formula  symmetry  system  functional  remark  result
Hg2MgTe3  I-4m2, no. 119  -  SevenNet-l3i5 (machine-learned potential)  -  single-crystal elastic constant C44 17.10 GPa; isotropic Poisson ratio (VRH) 0.344; longitudinal wave velocity of the polycrystalline aggregate 2.844 km s⁻¹; vt (polycrystal) 1.387 km s⁻¹; Debye temperature derived from elastic moduli 140.0 K
Ge3Si2C  Cm, no. 8  neutral vacant C site (VC) (next to 1 Ge and 3 Si), 36-atom supercell, elemental reference states  DFT-PBE  doubtful: it includes the strain energy of another functional's geometry  defect formation enthalpy ΔHf -0.9 eV
SnSi5C6  Cm  Ge substituting for Si (site 1 of 5), 1 in 10  DFT-PBEsol  -  calculated maximum gap around the Fermi energy 0.889 eV; calculated energy gap between occupied and unoccupied states 0.889 eV
Sr4AlIn3Sn4  P3m1  -  PET-MAD-S 1.6 (machine-learned potential)  -  VRH shear modulus G 23.40 GPa; Young's modulus E in the Hill approximation 58.07 GPa; highest phonon frequency at q = 0 for the cell used in the calculation 252.2 cm-1; mixing enthalpy with respect to P63/mmc SrInSn and P63/mmc SrAlSn 6.531 meV per atom; isotropic Poisson ratio (VRH) 0.241; longitudinal wave velocity of the polycrystalline aggregate 3.578 km s⁻¹